Calculated properties

At the RPA@PBEsol//r²SCAN+rVV10 level, adsorbed SiCl4 on the hydroxylated (001) surface of monoclinic HfO2, with 7.6 bridging OH groups per nm² (coverage 0.95 per nm², intact) (remark: not checked against measurements) shows an adsorption energy E_ads (negative = exothermic) of -1.38 eV. According to ωB97M-V//r²SCAN+rVV10, O2 adsorbate on F-modified α-cristobalite SiO2(101) (F: 4.9 nm⁻²) (coverage 0.61 per nm², intact) (remark: not checked against measurements) has an adsorption energy E_ads (negative = exothermic) of -0.13 eV. According to r²SCAN+rVV10, SiH3(NMe2) adsorbed on Ru(0001), with a full layer of H in fcc hollows (coverage 0.99 per nm², intact) (remark: not checked against measurements) has an adsorption energy E_ads (negative = exothermic) of -0.68 eV. At the RPBE level, H2O on θ = 0.5 ML O (threefold hollows, 2×1) on W(110) (coverage 0.88 per nm², intact) (remark: not checked against measurements) shows an adsorption energy E_ads (negative = exothermic) of -0.18 eV. At the rev-vdW-DF2//r²SCAN+rVV10 level, iPrCpH adsorbed on hydroxylated α-Al2O3(0001), with 15.3 bridging OH per nm² (coverage 0.73 per nm², intact) (remark: not checked against measurements) shows an adsorption energy E_ads (negative = exothermic) of -0.70 eV. At the rev-vdW-DF2 level, CO adsorbed on Mo(321) (remark: this method missed its lab check) shows an E_ads (negative if bound) of -2.23 eV and a formation energy w.r.t. CH4(g) + H2O(g) + H2(g) of 0.52 eV. At the ωB97M-V//r²SCAN+rVV10 level, NiCp2 adsorbed on Si(100)-(2×1), with one OH and one H on each dimer, and every OH on the same side of the row (coverage 0.85 per nm², intact) (remark: not checked against measurements; at best metastable, as a reacted form is lower in r2SCAN+rVV10) shows an adsorption energy E_ads (negative = exothermic) of -0.66 eV. At the r²SCAN+rVV10//rev-vdW-DF2 level, CO on C-precovered Ir(111) (3.9 C/nm²) (1.03 nm² cell) (remark: the same calculation in rev-vdW-DF2 missed its lab check on clean surfaces; the search may have missed a lower arrangement of the layer) shows an E_ads (negative if bound) of -2.27 eV and a coverage-induced change in adsorption energy from the clean surface (positive if weaker) of 0.16 eV. According to rev-vdW-DF2//r²SCAN+rVV10, NbCl5 adsorbed on Si0.5Ge0.5(100)-(2×1), with one H on each dimer atom (coverage 0.82 per nm², intact) (remark: not checked against measurements; one random arrangement of the alloy) has an adsorption energy E_ads (negative = exothermic) of -0.74 eV. At the RPA+rSE@PBEsol//r²SCAN+rVV10 level, HCl adsorbed on amorphous Si3N4 with 4.3 F and 4.3 NH per nm² (coverage 0.86 per nm², intact) (remark: not checked against measurements; one small patch, and a learned potential made the glass; the surface is metastable, as it has a lower form) shows an adsorption energy E_ads (negative = exothermic) of -0.36 eV. According to HSE06-D3//r²SCAN+rVV10, ZnEt2 adsorbed on AlN(0001), with NH2 on three in four of the top Al atoms and NH3 on the rest (coverage 1.00 per nm², intact) (remark: not checked against measurements; the slab has an unscreened polarization field) has an adsorption energy E_ads (negative = exothermic) of -0.62 eV. At the HSE06-D3//r²SCAN+rVV10 level, TiBr4 adsorbed on bare monoclinic ZrO2(-111) (coverage 0.75 per nm², intact) (remark: not checked against measurements) shows an adsorption energy E_ads (negative = exothermic) of -3.65 eV.